First-principles data

Within RPBE//rev-vdW-DF2, the splitting of Al(CH2CHCH2)(CH3)2* into Al(CH2CHCH2)(CH3)* and CH3* on the NiAl(100) surface with aluminum as the outermost layer (remark: this method puts whole depositions too far uphill) is found to have a reaction energy (each species adsorbed separately) of -0.51 eV. a Ge dangling bond with three O back-bonds plus an added F atom near the interface between GeO2 and Ge(110) (at a depth of 2.0 Å in amorphous GeO2 from interface 2) was studied in HSE (remark: one site in one model; the site was built around H, so may be tight; a lower structure may be missing; not checked against measurements), where its passivation reaction energy (negative if exothermic) exchanging atoms with F2 molecules (Fermi level at mid-gap of Ge) equals -4.23 eV and its passivation reaction energy (negative if exothermic) from HF, releasing 1/2 H2 (Fermi level at mid-gap of Ge) equals -1.33 eV.